Computed values

formula  system  method  remark  result
amorphous In-Zn oxide (In:Zn = 1:3)  O atom (bonded to 4 Zn at 1.93 to 2.03 Å), defect-free, quenched sample 3  LAK on r2SCAN geometries  such values missed their lab check; a learned potential made the glass  nuclear quadrupole coupling constant C_Q of ¹⁷O 2.66 MHz
amorphous indium gallium zinc oxide with an atomic ratio of In:Ga:Zn = 5:1:6  O atom (bonded to 3 In at 2.05 to 2.14 Å), defect-free, quenched sample 2  LAK on r2SCAN geometries  such values missed their lab check; a learned potential made the glass  nuclear quadrupole coupling constant C_Q of ¹⁷O 3.19 MHz
amorphous indium gallium zinc oxide with an atomic ratio of In:Ga:Zn = 3:1:1  O atom (bonded to 2 In, 1 Ga and 1 Zn at 1.94 to 2.23 Å), defect-free, quenched sample 3  r2SCAN with semicore states  such values missed their lab check; a learned potential made the glass  nuclear quadrupole coupling constant C_Q of ¹⁷O 1.63 MHz
amorphous In-Ga-Zn oxide (In:Ga:Zn = 1:4:1)  O atom (bonded to 2 In, 1 Ga and 1 Zn at 2.03 to 2.21 Å), defect-free, quenched sample 2  r²SCAN  such values missed their lab check; a learned potential made the glass  nuclear quadrupole coupling constant C_Q of ¹⁷O -3.52 MHz; η (EFG) 0.58